Simulation summary

The etch step (*Si)2(*SiH)GeH + HCl(g) → (*Si)(*SiH)GeHCl + *SiH (HCl breaking the Ge-Si back bond) on Si0.5Ge0.5(100) 2×1 with a single H bonded to each dimer atom (bonded neighbors of one Ge in the initial state: H (1.54 Å), Si (2.40 Å), Si (2.41 Å), Si (2.44 Å), lateral cell area 1.22 nm²) was studied in RPBE//r²SCAN+rVV10 (remark: not checked against measurements; one random arrangement of the alloy; other bonds change too), where its reaction energy ΔEr from the isolated reactants to the product equals 1.88 eV. Within r²SCAN+rVV10, an antiparallel bilayer of PtSe2 sliding from AbC AcB to AbC BaC stacking (at +2% biaxial strain, sites lettered from the bottom, anions in capitals) (remark: this method missed its lab check) is found to have a shear domain wall width (Frenkel-Kontorova model) of 3.07 nm. A manganese atom occupying a silicon lattice site in β-Si3N4 (No. 176) (spin magnetic moments of 3 and 4 μB in charge states 0 and -1, respectively) was studied in HISS + one-dimensional multiphonon theory with HSE06 coupling (remark: other routes probably dominate; such values missed their lab check badly, and real capture can be far faster), where its hole-capture cross section of the -1 charge state at 300 K, direct multiphonon process equals 6.2e-15 cm². Within scalar-relativistic LDA, a two-atom system of uncharged Be and Fe in free space (lowest state found, E(AB) − E(A) − E(B)) (remark: not checked against measurements) is found to have an interaction potential at an internuclear distance of 0.35 Å of 613.8 eV, an interaction potential at an internuclear distance of 0.4 Å of 433.8 eV, an interaction potential at an internuclear distance of 0.45 Å of 316.7 eV, an interaction potential at an internuclear distance of 0.5 Å of 235.9 eV, an interaction potential at an internuclear distance of 0.6 Å of 132.8 eV and an interaction potential at an internuclear distance of 0.7 Å of 73.96 eV. the gas-phase dissociative electron attachment e⁻ + n-C3F7I → C2F5 + CF2I⁻ (parent molecule: heptafluoro-1-iodopropane) was studied in PBE0-D3(BJ)//ωB97X-D3(BJ) (remark: not checked against measurements), where its 0 K thermochemical limit for the reaction equals 1.16 eV. Within RPBE//rev-vdW-DF2, the splitting of surface-bound Ta(CH3O)3(NH3) into surface-bound Ta(CH3O)3 and NH3 on the nitrogen-terminated (10-11) face of the epsilon phase of TaN is found to have an activation energy (Ea) relative to the adsorbed reactant state of 0.76 eV. Within ωB97X-D3(BJ), gaseous GaPhCl2⁻ (doublet, anion of: dichloro(phenyl)gallium) is found to have a vibrational zero-point energy of 2.522 eV. Within DFT (r2SCAN), an additional Cl atom in a-Ta4N5 (averaged over cells) (remark: not checked against measurements; an unconverged hop may be higher; leaves out a cell with no converged saddle; a learned potential made the glass) is found to have a zero-point correction to the activation energy of permeation (from Cl2 gas) of 0.03 eV. scission of CHNH2* into CNH2* and H* on the (100) face of the δ phase of Ni2Si terminated by Ni (axes b < a < c) was studied in RPBE//rev-vdW-DF2, where its activation energy (Ea) relative to the adsorbed reactant state equals 0.67 eV. Within r²SCAN+rVV10, the reaction Hf(NMe2)4 → C8H23HfN4* + H* (by C-H scission; Hf(NMe2)4 = tetrakis(dimethylamido)hafnium) on bare NiAl(110) (0.92 nm² cell) (remark: crowded by its periodic images) is found to have a dTS(C–H) of the bond cleaved in the reaction of 1.59 angstrom, a lower bound on ν_imag of the transition state of 964 1/cm and a ZPE contribution to the energy of the transition state measured from the separated reactants of -0.04 eV. Within transition-state theory on ωB97M-V//r²SCAN+rVV10, the reaction [C2H5O]* + MoO2Cl2 → Cl* + [C2H5O]MoO2Cl at a full inhibitor layer of ethanol (bound by EtOH + OH* → C2H5O* + H2O; 5.4 per nm²) on amorphous Al2O3 with 7.2 OH per nm² (1.11 nm² cell, gas at 10 Pa) (remark: not checked against measurements; an unconfirmed saddle; one patch of a glass that a learned potential made; the slab has a lower form; with estimated vibrations) is found to have an activation energy of the reaction from the adsorbed state, from the local Arrhenius slope at 400 °C of 0.58 eV, a log10(k/s⁻¹) from the adsorbed state at 400 °C of 8.9, a log10 of the rate constant of the reverse reaction in s⁻¹ at 400 °C of 10.6 and a log10 of the reaction probability at 400 °C of -2.0. SiH2OH* dissociation into SiH2* and OH* on Mo(110) was studied in optB88-vdW//rev-vdW-DF2 (remark: the same calculation in rev-vdW-DF2 missed its lab check), where its activation energy (Ea) relative to the adsorbed reactant state equals 0.43 eV. Within transition-state theory on r²SCAN+rVV10, the reaction Ti(NMe2)4 → Ti(NMe2)3* + NMe2* (Ti(NMe2)4 = tetrakis(dimethylamido)titanium) at a full inhibitor layer of bis(dimethylamino)dimethylsilane (bound by SiMe2(NMe2)2 → SiC6H17N2* + ½ H2; 1.9 per nm²), less one molecule per cell, on pristine Ru(0001) (1.57 nm² supercell, gas pressure 10 Pa) (remark: not checked against measurements; from a constrained structure, not a true saddle; the inhibitors move aside, over an unknown barrier; the top may be a constrained point on the way into the layer; with estimated vibrations) is found to have a log10 of the frequency factor for reaction of the adsorbed molecule in s⁻¹ at 250 °C of 8.5 and a log10(k/s⁻¹) from the adsorbed state at 250 °C of 2.4. Within TASK, an O vacancy near the interface of ZrO2/SiO2 on the (001) surface of Si (in amorphous SiO2, 2.2 Å from interface 1 with the upper Si(001) face, site coordinated by 2 Si) (remark: one site in one model; one charge is only metastable; not converged with the cell's size; the same calculation in HSE06 missed its lab check) is found to have an E(+2/+1) − EV, with EV of Si of -1.34 eV, an E(+2/0) − EV, with EV of Si of -1.01 eV and an E(+1/0) − EV, with EV of Si of -0.68 eV. CaGe (No. 63) (r2SCAN-relaxed structure, c < a < b) was studied in r²SCAN + Boltzmann transport with a constant mean free path (remark: not checked against measurements), where its transverse orbital magnetoresistance Δρ/ρ at Bλ = 100 T nm (averaged over three axes) equals 0.60 %, its transverse orbital magnetoresistance Δρ/ρ at Bλ = 1000 T nm (averaged over three axes) equals 31 %, its orbital Δρ∥/ρ0 averaged over three axes at Bℓ = 100 T·nm equals 0.20 % and its orbital Δρ∥/ρ0 averaged over three axes at Bℓ = 1000 T·nm equals 5.9 %. Within DFT (r2SCAN), the fluorine-hydrogen pair (F_O–H_i) in rhombohedral perovskite LaAlO3 (energetically preferred configuration in each charge state) (remark: rough, as the host's stress is far from linear; not checked against measurements) is found to have a lowest eigenvalue of the elastic dipole tensor in charge state 0 (positive for lattice expansion) of -0.1 eV, an intermediate eigenvalue of the elastic dipole tensor in charge state 0 (positive for lattice expansion) of 7.7 eV and an elastic dipole tensor, max. principal value (q = 0, > 0 for expansion) of 24.5 eV.